Computed values

## Hf4SnC2Bi (P-6m2), neutral Bi-on-Sn antisite, 32-atom cell
MS-B86bl results
N(E) within ~0.4 eV of EF: 0.401 states/eV per atom